At the rev-vdW-DF2 level, the transition state for B diffusion into Al-terminated NiAl(100) (1.5 boron atoms nm⁻², on the path linking the energetically preferred surface and subsurface (to 2.15 Å depth) positions) (remark: the saddle leads to a state with a displaced host atom) shows a vibrational frequency of B in the fixed host (lower of two modes across the path) of 405 cm⁻¹ and a vibrational frequency of B in the fixed host (higher of two modes across the path) of 678 cm⁻¹.
According to rev-vdW-DF2, the transition state for diffusion of B into the Si-terminated hexagonal MoSi2(10-11) surface (1.4 boron atoms nm⁻², on the path linking the energetically preferred surface and subsurface (to 2.15 Å depth) positions) has a vibrational frequency of B in the fixed host (lower of two modes across the path) of 381 cm⁻¹ and a vibrational frequency of B in the fixed host (higher of two modes across the path) of 747 cm⁻¹.
According to rev-vdW-DF2, the transition state for diffusion of B into the Al/Co-terminated CoAl(110) surface (1.5 B atoms/nm², between its most stable site on the surface and that up to 2.15 Å deep) has a vibrational frequency of B in the fixed host (lower of two modes across the path) of 636 cm⁻¹ and a vibrational frequency of B in the fixed host (higher of two modes across the path) of 776 cm⁻¹.
At the rev-vdW-DF2 level, subsurface boron occupying an interstitial position in Si-terminated PtSi(011) (a, b, c labelled so that b < a < c, 1.3 B atoms per square nanometre, most stable site 2.37 to 4.73 Å beneath the surface) (remark: a host atom moved far off its site) shows a vibrational frequency of B in the fixed host (lowest of three modes) of 449 cm⁻¹, a vibrational frequency of B in the fixed host (middle of three modes) of 586 cm⁻¹ and a vibrational frequency of B in the fixed host (highest of three modes) of 628 cm⁻¹.
At the rev-vdW-DF2 level, the transition state for boron diffusion into Si-terminated tetragonal WSi2(112) (1.2 boron atoms nm⁻², on the path linking the energetically preferred shallow (≤ 2.15 Å) and deeper (2.15–4.3 Å) subsurface positions) (remark: the saddle leads to a state with a displaced host atom) shows a vibrational frequency of B in the fixed host (lower of two modes across the path) of 494 cm⁻¹ and a vibrational frequency of B in the fixed host (higher of two modes across the path) of 775 cm⁻¹.